First-principles data

Q: What does HSE06 give for S1 Se1 Te2 Zn4 (Cm) (+1.6% uniaxial strain along [001])?
A: The calculated direct gap Eg,dir is 1.762 eV, the reciprocal of the direction-averaged inverse hole effective mass is 0.341 m_e, the strain energy Es is 1.326 meV per atom and the longitudinal stress in uniaxial tension (+) or compression (−) is 1.142 GPa.

Q: What does HSE06 give for Cu6TiWSe8 (F-43m)?
A: The calculated direct gap Eg,dir is 1.808 eV.

Q: What does PBEsol give for Ag4SnSiS2Te4 (Cm) (+2.4% uniaxial strain along [010]) (remark: doubtful: the gap is so narrow that the bands may be crossed or inverted)?
A: The calculated direct gap Eg,dir is 0.295 eV.

Task: estimate the HSE06 result for Hf1 N2 Pb1 (P4/nmm) (on the lattice of BaHfN2).
Answer: calculated direct gap Eg,dir 1.195 eV and reciprocal of the direction-averaged inverse hole effective mass 0.325 m_e

Task: estimate the ωB97X result for Ag1 Ba1 Bi1 Te3 (P21/m).
Answer: calculated direct gap Eg,dir 5.605 eV

Q: What does DD-RSH-CAM give for Br6 Ge1 Sr1 (Fm-3m)?
A: The calculated direct gap Eg,dir is 2.866 eV.

Task: estimate the r2SCAN+D3(BJ) result for Br4 Li1 Y1 (P2/m) (+2% uniaxial strain along [010], other dimensions held).
Answer: calculated direct gap Eg,dir 3.488 eV

Task: estimate the HSE06 result for Li1 Na1 O2 Zn1 (P3m1) (-3.6% uniaxial strain along [0001]).
Answer: calculated direct gap Eg,dir 3.439 eV, reciprocal of the direction-averaged inverse hole effective mass 1.134 m_e, strain energy Es 5.275 meV per atom and longitudinal stress in uniaxial tension (+) or compression (−) -4.083 GPa